Calculated properties

When CaC2-type barium carbide is calculated with revTPSS, the lattice parameter a is 4.368 Å and the c-axis lattice parameter is 7.244 Å. When BaC2 (I4/mmm) is measured, a = 4.39, c = 7.04 Å (tetragonal CaC2 type).